crystal & space group & system & functional & computed Eg (direct) [eV] \\
\hline
sodium lanthanum lead oxide (NaLaPb2O6) & #121 & - & HSE06@PBE & 0.812 \\
ScInGaAlO6 & R3 & -3% biaxial strain in the (0001) plane & rev-vdW-DF2 & 3.389 \\
magnesium lead oxide (MgPb3O4) & #107 & +2.25% biaxial strain in the (001) plane, other dimensions held & rev-vdW-DF2 & 2.204 \\
cadmium zinc chloride (Cd2ZnCl6) & #12 & on the lattice of Mg2ZnCl6 & PBE+D3(BJ) & 3.883 \\
tungsten selenide (WSe3) & #130 & -1.5% biaxial strain in the (001) plane & PBE+D3(BJ) & 0.357 \\
CsSb2Se4 & P-1 & - & PBE+D3(BJ) & 1.158 \\
Ga6N8SiZn & #6 & at 12 GPa & PBE0@PBE & 4.256 \\
O6Si2Sn & #15 & - & GGA-PBE & 3.387 \\
GeHfO4 & #65 & - & LDA (VWN) & 1.362 \\
Ge2N3Na & #36 & -1.5% uniaxial strain along [010] & HSE06@PBE & 3.789 \\
cubic F2Sr & - & - & PBE0 & 9.915 \\
magnesium zinc selenide (MgZn5Se6) & #156 & - & HSE06@PBE & 2.638 \\
Ge2O6Sn & #21 & - & HSE & 4.451 \\
potassium bismuth hafnium oxide (KBiHf2O6) & #25 & -3% uniaxial strain along [010] & SCAN & 3.947 \\
half-Heusler PdSnZr & - & +0.75% biaxial strain in the (111) plane & GGA-PBE & 0.964 \\
HgZnS2 & P3m1 & - & PW91 & 0.460 \\